First-principles data

| Crystal | Symmetry | System | Theory | Remark | Result |
|---|---|---|---|---|---|
| Cu2CoSnS4 | I-42m | lead substituting for copper (Pb_Cu), 1 in every 8 substituted | vdW-DF-cx | doubtful | net magnetic moment of the simulation cell (spin only) 0.000 μ_B; largest single-site spin moment (m_max) 1.934 μ_B |
| Ti2V2AlN3 | P63/mmc | S substituting for N (next to 6 Ti), 16.7% S | BLYP | - | density of electronic states g(E) within roughly 0.4 eV on either side of the Fermi level 0.616 states/eV per atom |
| Pt5In2Ga | Pbam | - | hybrid DFT (HSE06) | - | formation energy -0.7 eV/atom |
| chalcopyrite AgAlSe2 | - | sulfur substituting for selenium (S_Se), 1 in every 16 substituted | hybrid DFT (HSE06) | - | a-axis length 5.996 Å; unit-cell parameter c 10.94 Å; mean distance between the dopant and its 4 nearest neighbours 2.435 Å; ΔV_atom/V_atom -0.926 % |
| ScRhGa5 | P4/mmm | gold substituting for rhodium (Au_Rh), 1 in every 4 substituted | MACE-MPA-0 (machine-learned potential) | - | substitutional energy 1.7 eV |
| Sc2In3 | P4/m | neutral indium antisite on the scandium site (In_Sc), in the scandium-rich limit, using a cell of 30 atoms | DFT (r2SCAN) | - | formation energy 2.2 eV |
| CuIn2AsS2 | I-4m2 | Cl substituting for S, 1 in 10 | r2SCAN+D4 | - | calculated highest occupied to lowest unoccupied eigenvalue gap 0.000 eV |
| CaPdCuGa2 | I-4m2 | (100) surface, 8.5 Å film | HISS | doubtful | density of electronic states g(E) within roughly 0.2 eV on either side of the Fermi level 0.352 states/eV per atom |
| Ba2Mn2As2O | C2/m | - | PBEsol+DMFT | - | max. long-lived d moment (PM state) 4.668 μ_B; largest instantaneous d-electron local moment 4.705 μ_B |
| CaMgC3 | Pmn2_1 | - | DFT (r2SCAN) | - | formation energy -0.1 eV/atom |
| ScNi4Cu | F-43m | neutral vacancy on the copper sublattice (V_Cu), supercell size: 24 atoms, reference: pure elements | MS2 | doubtful: it includes the strain energy of another functional's geometry | formation energy 1.7 eV |
| La2Ni3IrSn4 | C222 | aluminum substituting for tin (Al_Sn) (site 2 of 3), 1 in every 12 substituted | BEEF-vdW | doubtful: it includes the strain energy of another functional's geometry | substitutional energy -0.2 eV |
| WMo4S4Se6 | - | antimony substituting for selenium (Sb_Se) (site 1 of 6) in a sheet, 1 in every 12 substituted | MS1 | doubtful: it includes the strain energy of another functional's geometry | substitutional energy 2.0 eV |
| In5Al | Cmmm | neutral vacancy on the aluminum sublattice (V_Al), supercell of 36 atoms | hybrid DFT (HSE06) | - | density of electronic states g(E) within roughly 0.4 eV on either side of the Fermi level 0.410 states/eV per atom |
| PtAg5 | P-6m2 | gold substituting for silver (Au_Ag) (site 2 of 3), 1 in every 20 substituted | optB88-vdW | doubtful | density of electronic states g(E) within roughly 0.4 eV on either side of the Fermi level 0.350 states/eV per atom |
| Cr2Sn3Si | C2 | - | PBEsol+DMFT | not the ground state | max. long-lived d moment (PM state) 2.580 μ_B; largest instantaneous d-electron local moment 3.105 μ_B |
| Sn2ZnO3 | Pmmn | - | HSE06+D3 | - | V/N 18 Å^3/atom |
| layered LiRhO2 | R-3m | (11-20) surface, 7.6 Å film | vdW-DF2 | doubtful: it includes the strain energy of another functional's geometry | surface energy 2.0 J/m2 |
| MgSc3O | Pm-3m | neutral vacancy on the oxygen sublattice (V_O), supercell size: 40 atoms, reference: pure elements | hybrid DFT (HSE06) | doubtful: it includes the strain energy of another functional's geometry | formation energy 6.8 eV |
| Sr4CaO5 | I4/m | - | SCAN+rVV10 | doubtful: it includes the strain energy of another functional's geometry | formation energy -3.1 eV/atom |
| MgY2Au | P4/mmm | (110) surface, 5.2 Å film | HISS+SOC | - | calculated E_gap 0.0 eV |
| LaRu4Cu3O12 | Im-3 | - | SG4 | - | density of electronic states g(E) within roughly 0.4 eV on either side of the Fermi level 0.791 states/eV per atom |
| Mg3VO4 | Cmmm | tantalum substituting for vanadium (Ta_V), 1 in every 4 substituted | PBEsol+U | - | calculated highest occupied to lowest unoccupied eigenvalue gap 0.000 eV |
| LaPtSn2 | P2_1/m | zirconium substituting for lanthanum (Zr_La) (15-fold site), 1 in every 8 substituted | hybrid DFT (HSE06) | - | substitutional energy 1.8 eV |
| theta-Al2O3 | - | niobium substituting for aluminum (Nb_Al) (6-fold site), 1 in every 12 substituted | r2SCAN+rVV10 | - | net magnetic moment of the simulation cell (spin only) 2 μ_B |
| FrAlPo2 | C2/c | - | PET-MAD-S 1.6 (machine-learned potential) | doubtful: it relaxed to a cell whose proportions differ from the given one's by over 8% | Voigt–Reuss–Hill shear modulus 6.34 GPa; modulus of elasticity (Hill average) 15.34 GPa; Poisson's ratio (Voigt–Reuss–Hill average) 0.210; longitudinal acoustic velocity (polycrystalline average) 1.708 km s⁻¹; vt (polycrystal) 1.035 km s⁻¹; Debye temperature ΘD from the average sound velocity 94.44 K |
| ZrTaN3 | Pnma | - | DFT (PBEsol) | - | Voigt–Reuss–Hill shear modulus 135.2 GPa; modulus of elasticity (Hill average) 349.1 GPa; Poisson's ratio (Voigt–Reuss–Hill average) 0.291; longitudinal acoustic velocity (polycrystalline average) 6.797 km s⁻¹; vt (polycrystal) 3.691 km s⁻¹; Debye temperature ΘD from the average sound velocity 559.7 K |
| Cd2OSe | Cmc21 | (100) surface, 7.5 Å film | DFT (r2SCAN) | - | surface energy 0.4 J/m2 |
| Mn7Fe | Fm-3m | - | PBEsol+DMFT | - | max. long-lived d moment (PM state) 0.582 μ_B; largest instantaneous d-electron local moment 2.104 μ_B |
| Heusler LiNi2Ge | - | zinc substituting for nickel (Zn_Ni), 1 in every 16 substituted | DFT (r2SCAN) | - | density of electronic states g(E) within roughly 0.4 eV on either side of the Fermi level 0.542 states/eV per atom |
| Ca3SnSe4 (110) surface | P4/mmm | 8.8-Å-thick slab | hybrid DFT (HSE06) | - | EA 2.9 eV |
| Al3B2As5 (100) surface | Imm2 | 5.6-Å-thick slab | PBEsol+D3 | - | calculated E_gap 0.0 eV |